Computed values

With DFT-r2SCAN, we obtain for HoSm<sub>3</sub>O<sub>6</sub> (R-3) a mean atoms-in-molecules (AIM) basin volume for Sm of 16.4 Å^3, a mean atoms-in-molecules (AIM) basin volume for Ho of 13.1 Å^3 and a mean atoms-in-molecules (AIM) basin volume for O of 16.1 Å^3.
With r²SCAN+U+rVV10, we obtain for CsHoMnCl₆ (P312) a hole effective mass in the ab plane of 9.9 m_e and a hole mass parallel to the c-axis of 17 m_e.
Calculations on Ag<sub>6</sub>BO<sub>8</sub>S (I4<sub>1</sub>/amd) with DFT-r2SCAN yield an occupation n_4d per Ag atom of 9.8, a silver 4d band centre (filled states only, Fermi level at zero) of -3.14 eV, an occupation n_2p per B atom of 1.0, a boron 2p band centre (filled states only, Fermi level at zero) of -5.99 eV, an occupation n_3p per S atom of 1.2 and a sulfur 3p band centre (filled states only, Fermi level at zero) of -8.14 eV.
Calculations on SnGa<sub>2</sub>Mg<sub>3</sub> (P4/mmm) with DFT-r2SCAN yield an unscreened Drude plasma energy of 9.68 eV, a minimum unscreened plasma energy over polarizations of 8.30 eV, a lowest plasmon energy ħω_pl of 13.01 eV, a localized surface plasmon resonance quality factor −ε<sub>1</sub>/ε<sub>2</sub> at 633 nm of 0.68, a solar absorptivity of the opaque material of 16 % and a T<sub>vis</sub> of a 10 nm film of 21 %.
Calculations on Y2TiIr4Ga3 (P-4m2) with DFT-r2SCAN yield an interband contribution to ε<sub>2</sub> at 3 eV of 15 and an interband contribution to ε<sub>2</sub> at 5 eV of 8.3.
With DFT-r2SCAN, we obtain for BaGe (I4<sub>1</sub>/amd) an unscreened Drude plasma energy of 2.44 eV, a minimum unscreened plasma energy over polarizations of 0.58 eV, a lowest plasmon energy ħω_pl of 9.92 eV, a solar absorptivity of the opaque material of 58 %, a T<sub>vis</sub> of a 10 nm film of 34 % and a hyperbolic window width of 0.12 eV.
With DFT-r2SCAN, we obtain for Sn<sub>3</sub>Mg (Pm-3m) a g(E<sub>F</sub>) of 0.34 per eV per atom.
With DFT-r2SCAN, we obtain for PtPdRhNi (I-4m2) a mean atoms-in-molecules (AIM) basin volume for Ni of 10.5 Å^3, a mean atoms-in-molecules (AIM) basin volume for Rh of 14.2 Å^3, a mean atoms-in-molecules (AIM) basin volume for Pd of 14.1 Å^3 and a mean atoms-in-molecules (AIM) basin volume for Pt of 16.6 Å^3.
Calculations on Ti<sub>5</sub>SiB<sub>2</sub> (I4/mcm) with DFT-r2SCAN yield an interband contribution to ε<sub>2</sub> at 3 eV of 14 and an interband contribution to ε<sub>2</sub> at 5 eV of 8.9.
With DFT-r2SCAN, we obtain for ScAgS<sub>2</sub> (P-3m1) a pressure derivative of the band gap of -47.2 meV/GPa, a calculated volume deformation potential of the band gap a<sub>V</sub> of 3.66 eV, a calculated hydrostatic deformation potential of the lowest direct gap (dE/d ln V) of 3.88 eV and a bulk modulus (K) of 77.5 GPa.
With DFT-r2SCAN, we obtain for Ca2Zn(PO4)2·2H2O (P-1) an effective mass m<sub>n</sub>* for electrons 12° away from [111] of 0.46 m_e, an effective mass m<sub>n</sub>* for electrons 11° away from [10−1] of 0.47 m_e and a m<sub>e</sub>* at 18° from b of 0.53 m_e.
With DFT-r2SCAN, we obtain for NiPdCu2 (P4/mmm) a C<sub>abs</sub>/V of a small sphere in water (400–700 nm) of 19 μm²/μm³ and a C<sub>abs</sub>/V of a small sphere in water (700–1350 nm) of 3.7 μm²/μm³.
Calculations on Mo<sub>2</sub>NpNaO<sub>8</sub> (I-4) with r²SCAN+U yield an occupation n_6d per Np atom of 1.1, an occupied Np 6d band center relative to the valence band maximum of -5.63 eV, an occupation n_5f per Np atom of 4.1, an occupied Np 5f band center relative to the valence band maximum of -0.26 eV, an occupation n_4d per Mo atom of 3.4 and an occupied Mo 4d band center relative to the valence band maximum of -6.35 eV.
Calculations on Zn<sub>2</sub>Ba<sub>6</sub>N (P2<sub>1</sub>/c) with DFT-r2SCAN yield a volume of 40 Å^3/atom.
With r²SCAN+rVV10, we obtain for C<sub>6</sub>H<sub>8</sub>BrN (Pnma) a nitrogen electric field gradient (V<sub>zz</sub>) of 1.95 ×10²¹ V/m², a η<sub>Q</sub>(N) of 0.56, a N quadrupolar coupling magnitude of 0.966 MHz, a frequency of the uppermost N NQR line of 0.861 MHz, a bromine electric field gradient (V<sub>zz</sub>) of 6.44 ×10²¹ V/m² and a η<sub>Q</sub>(Br) of 0.31.
With DFT-r2SCAN, we obtain for ZnNiMg<sub>14</sub> (Amm2) a Zn quadrupolar coupling magnitude of 2.28 MHz and a frequency of the uppermost Zn NQR line of 0.644 MHz.
With DFT-r2SCAN, we obtain for ZnLiKP<sub>2</sub>O<sub>7</sub> (Pmc2<sub>1</sub>) a calculated minimum direct energy gap of 5.18 eV.
With DFT-r2SCAN, we obtain for Ti4CuSi4 (C2/m) an occupation n_3d per Ti atom of 3.1, a titanium 3d band centre (filled states only, Fermi level at zero) of -1.77 eV, an occupation n_3d per Cu atom of 9.6, a copper 3d band centre (filled states only, Fermi level at zero) of -4.11 eV, an occupation n_3p per Si atom of 3.1 and a silicon 3p band centre (filled states only, Fermi level at zero) of -3.84 eV.
Calculations on AlMn<sub>2</sub>Sc (P4mm) with DFT-r2SCAN yield a reflectance (λ = 450 nm) of 48 %, a reflectance (λ = 550 nm) of 60 %, a reflectance (λ = 633 nm) of 59 % and a reflectance (λ = 650 nm) of 59 %.
With DFT-r2SCAN, we obtain for Ca3AgGe3 (Cmcm) a volume of 24 Å^3/atom.
With DFT-r2SCAN, we obtain for CoVB<sub>3</sub> (Cmcm) a mean atoms-in-molecules (AIM) basin volume for V of 7.8 Å^3, a mean atoms-in-molecules (AIM) basin volume for Co of 9.0 Å^3 and a mean atoms-in-molecules (AIM) basin volume for B of 7.2 Å^3.
Calculations on Sr<sub>2</sub>Fe<sub>2</sub>F<sub>10</sub>·H<sub>2</sub>O (Cmce) with r²SCAN+U yield an average Bader charge of Sr of 1.75 e, an average Bader charge of Fe of 2.14 e, an average Bader charge of O of -1.26 e, an average Bader charge of H of 0.67 e and an average Bader charge of F of -0.79 e.
With DFT-r2SCAN, we obtain for Fe<sub>9</sub>Nb<sub>2</sub>Y (R-3m) a μ<sub>0M</sub> of 1.26 T and a P(E<sub>F</sub>) of 12 %.
With DFT-r2SCAN, we obtain for Dy₅NiPb₃ (P6₃/mcm) a minimum Dy–Ni interatomic distance of 2.73 Å and a minimum Dy–Pb interatomic distance of 3.17 Å.